LiCaNi₂As₂ (P-3m1, #164) by r²SCAN → elastic shear modulus 49 GPa, Young's modulus E 123 GPa
NbPSe (Immm, #71) by r²SCAN → volumetric mass density 6.38 g/cc, energy relative to competing phases 57 meV/atom, E_coh per atom 4.95 eV per atom, D(E_F) 0.35 per eV per atom
Fe3Ir2 (C2/m), dilute Li solute by r²SCAN → dilute heat of solution of Li 0.11 eV, dissolution energy of lithium at saturation 0.45 eV, change in crystal volume on incorporating a single lithium impurity -0.1 Å³
Cu3SbSe3 (Pnma) by r²SCAN → lowest antisite pair formation energy 0.88 eV
YSb₃Te₆ (P2₁/m, #11) by r2SCAN+rVV10 → K_0 29 GPa
Sr3In3Al2 (Cmcm) by r²SCAN → volumetric mass density 4.66 g/cc, energy relative to competing phases 0 meV/atom, E_coh per atom 2.96 eV per atom, D(E_F) 0.28 per eV per atom
V₂InN(0001) surface (P6₃/mmc, #194) by r²SCAN → work function Φ 4.60 eV
CaAl2Si2-type BaMg₂As₂ (P-3m1, #164) by r2SCAN, without spin-orbit coupling, averaged at 300 K, over all directions → mean hole effective mass m_h* 0.62 m_e
Li₄Mn₃OF₁₁ (P1, #1) by r2SCAN+U → site magnetic moment (max.) 3.37 μ_B, μ_0M_s 0.00 T, E(lowest non-FM order) − E(FM) -1 meV per magnetic atom
LaLuSe3 (Cmcm), (130) surface by r2SCAN+rVV10 → surface energy 0.72 J/m²
ordered PrTe₀.₅S₀.₅ (R3m, #160) by r2SCAN+rVV10 → atomic volume 28.2 Å³ per atom
BaGe2P2 (P42mc) by r²SCAN → ε_elec from r2SCAN 10.86
TiSb2 (I4/mcm), (211) surface by r2SCAN+rVV10 → work function Φ 4.44 eV
tetragonal palladium sulfide, substitutional germanium on the palladium site (Ge_Pd) by r2SCAN, against HSE06's band edges → deepest defect transition level, from the nearer of the VBM and CBM 0.07 eV
BaV₃O₈ (P2₁/m, #11) by r2SCAN+U+rVV10 → site magnetic moment (max.) 0.68 μ_B, μ_0M_s 0.00 T, E(lowest non-FM order) − E(FM) -2 meV per magnetic atom
NiC₆ON₂H₄Cl₂ (P2/c, #13) by r2SCAN+rVV10 → E_form -0.14 eV per atom